W(110) (clean surface), reaction Mo(NMe2)4 → Mo(NMe2)3* + NMe2* (Mo(NMe2)4 = tetrakis(dimethylamido)molybdenum) at a full inhibitor layer of acetylacetone (enol) (bound by Hacac → C5H7O2* + ½ H2; 2.7 per nm²), less one molecule per cell,, cell footprint 1.48 nm², gas pressure set to 10 Pa by transition-state theory on rev-vdW-DF2//r²SCAN+rVV10 (remark: not checked against measurements; from a constrained structure, not a true saddle; its electronic state is in doubt; the product can fall back, so it assumes a further step that takes 1 s; the top may be a constrained point on the way into the layer; with estimated vibrations) => log10 of the net rate per site in s⁻¹ at 150 °C, for this reaction in the absence of competing ones -19.2, log10 of the net rate per site in s⁻¹ at 250 °C, for this reaction in the absence of competing ones -19.0, log10 of the net rate per site in s⁻¹ at 350 °C, for this reaction in the absence of competing ones -18.8
amorphous SiO2 with 4.1 OH per nm², reaction [C2H3O2]* + RuCp2 → C5H5* + [C2H3O2]Ru(C5H5) (RuCp2 = bis(cyclopentadienyl)ruthenium) at a full inhibitor layer of acetic acid (bound by AcOH + OH* → C2H3O2* + H2O; 3.4 per nm²), less one molecule per cell,, 1.45 nm² cell, gas at 10 Pa by transition-state theory on rev-vdW-DF2//r²SCAN+rVV10 (remark: not checked against measurements; from a constrained structure, not a true saddle; one patch of a glass that a learned potential made; the slab has a lower form; with estimated vibrations) => log10 of the net rate per site in s⁻¹ at 150 °C, for this reaction in the absence of competing ones -28.8, log10 of the net rate per site in s⁻¹ at 250 °C, for this reaction in the absence of competing ones -23.4, log10 of the net rate per site in s⁻¹ at 350 °C, for this reaction in the absence of competing ones -19.8